1. MgCdZnTe3 (P3m1): GGA-PBE lowest zone-center optical phonon frequency (negative if imaginary) 19.76 cm^-1
2. YAlO3 (R-3c): PET-MAD-S 1.6 (machine-learned potential) (remark: without LO-TO splitting) highest-frequency Γ mode without LO–TO splitting 774 cm^-1
3. spinel CdIn2Se4, +2.4% axial strain along [111] at fixed cross-section: GGA-PBE strain energy E_s 3.849 meV atom⁻¹, applied uniaxial stress (σ > 0 for tension) 1.966 GPa
4. Ba3ZnP2S (P4/mmm), pressurized to 1 GPa: PBE0 computed smallest valence-to-conduction band gap at the same k-point 2.111 eV